Computed values

Compound, Case, Theory, Remark, Result
InGaZnO4 in the amorphous phase, "Ga atom (bonded to 4 O; 2.58 Å from the defect) at an O vacancy holding two H (charge +2; as one H on metal and a hydroxyl; the missing O was bonded to 2 In, 1 Ga and 1 Zn; nearest metals In at 2.0 Å, Zn at 2.1 Å, Ga at 2.3 Å, In at 2.8 Å and Zn at 3.2 Å)", HSE06 on r²SCAN geometries, "such values missed their lab check; a learned potential made the glass; the sign means little, as η is near 1", ⁷¹Ga QCC (C_Q) -19.9 MHz
Ga2O3 in the amorphous phase, "Ga atom (bonded to 5 O at 1.87 to 2.17 Å), no defects, quench #4", HSE06 on r²SCAN geometries, such values missed their lab check; a learned potential made the glass, ⁷¹Ga QCC (C_Q) -20.3 MHz
"gallium zinc oxide (amorphous, 5 Ga per 1 Zn)", "Ga atom (bonded to 5 O; 3.12 Å from the defect) at an O vacancy (charge 0; the missing O was bonded to 3 Ga; nearest metals Ga at 1.5 Å, Ga at 1.9 Å, Ga at 2.5 Å, Ga at 3.1 Å and Ga at 3.5 Å)", HSE06 on r²SCAN geometries, such values missed their lab check; a learned potential made the glass, ⁷¹Ga QCC (C_Q) -22.1 MHz
amorphous In-Ga-Zn oxide (In:Ga:Zn = 1:3:2), "Ga atom (bonded to 4 O at 1.83 to 1.90 Å) (the lower in coupling of 2 such), defect-free, quenched sample 1", DFT-r2SCAN, such values missed their lab check; a learned potential made the glass, ⁷¹Ga QCC (C_Q) -22.0 MHz; quadrupolar asymmetry parameter ηQ 0.87